- Ga6InAs5P2 in Imm2: PET-MAD-S 1.6 (machine-learned potential) B_0 65 GPa
- MoMn2B4 in Immm: PBEsol+DMFT computed band gap 0.00 eV
- Mn2Pt10AsP in I4/mmm, spins ferromagnetic: HISS computed band gap 0.00 eV
- Ta6Ti2Zr in C2/m: HISS computed band gap 0.00 eV
- Al5Ag in P-3m1: PET-OMat-S (machine-learned potential) elastic stiffness constant C44 28.83 GPa, VRH Poisson's ratio 0.346, polycrystalline longitudinal sound velocity 5.247 km s⁻¹, transverse sound velocity v_t of the polycrystalline aggregate 2.549 km s⁻¹, Debye temperature from elastic wave velocities 334.2 K
- Hf3SSeTe4 in P3m1, external pressure of 4 GPa: r2SCAN+D3(BJ) ΔV/V_0 -9.794 %
- CoAuSn in I4/mmm: r2SCAN theoretical density 12.15 g/cm3, mean nearest-neighbour (NN) spacing 2.657 Å, cell length a 4.055 Å, unit-cell parameter c 12.45 Å, avg. NN distance at the Co site (12 neighbors) 2.730 Å
- Ni3Co3FeMn in C2/m, cell parameters taken from MnFePd3Ni3: PBEsol magnetization M 1.63 Bohr magnetons per atom
- FeAl6Ge2 in P-62m: HSE06 elastic stiffness constant C33 154.8 GPa, elastic stiffness constant C44 43.97 GPa, VRH Poisson's ratio 0.263, polycrystalline longitudinal sound velocity 6.232 km s⁻¹, transverse sound velocity v_t of the polycrystalline aggregate 3.533 km s⁻¹, Debye temperature from elastic wave velocities 466.3 K
- Hf2Rh6C in Fm-3m: PET-OMat-S (machine-learned potential) polycrystalline longitudinal sound velocity 5.361 km s⁻¹, transverse sound velocity v_t of the polycrystalline aggregate 2.872 km s⁻¹, Debye temperature from elastic wave velocities 393.5 K
- C6H11F6N2P in P2_1/c, external pressure of 2 GPa: TASK computed band gap 5.74 eV
- Na2HCl in P4/mmm: rVV10 elastic stiffness constant C13 10.59 GPa, elastic stiffness constant C33 56.27 GPa, elastic stiffness constant C44 13.21 GPa, VRH Poisson's ratio 0.236, polycrystalline longitudinal sound velocity 5.263 km s⁻¹, transverse sound velocity v_t of the polycrystalline aggregate 3.096 km s⁻¹